Sn3HgMg4S6Te2 (space group I4mm, no. 107) / DFT-PBEsol / formation energy -0.74 eV/atom
(100) BaAu2SnSb surface (space group I-4m2, no. 119), 7.1 Å thick / DFT-r2SCAN / work function 3.91 eV
Ce4Cu4O4Te3S (space group I4mm, no. 107) / DFT-PBEsol / largest spin moment on one atom 0.902 μB / energy of mixing from CeCuOTe and CeCuOS in the P4/nmm structure 8.537 meV/atom
U2Fe2Sn (space group P4/mbm, no. 127) / DFT-HSE06 / calculated band gap 0.00 eV
Mg3YScCo2 (space group C2/m, no. 12) / DFT-PBEsol / density of states within about 0.4 eV of the Fermi level 0.824 states/eV per atom / energy of mixing from Mg3Y2Co2 and Mg3Sc2Co2 in the Cmmm structure 13.02 meV/atom
VNi14Ge (space group P4/mmm, no. 123), Va_Ni^0 (site 2 of 5), periodic cell with 32 atoms / DFT-PBEsol / density of states within about 0.4 eV of the Fermi level 1.326 states/eV per atom / spin polarisation near the Fermi level -32.87 % / net spin moment of the cell 8.495 μB / largest spin moment on one atom 0.567 μB
Na2AcYS4 (space group P2/m, no. 10), v_S^0 (next to 1 Ac, 3 Na and 2 Y), 32-atom supercell, elemental reference states / r2SCAN+D3(BJ) / formation energy 5.40 eV
(11-20) B4PAs2Sb surface (space group R3m, no. 160), 3.4 Å thick / DFT (LDA) / electron affinity 4.28 eV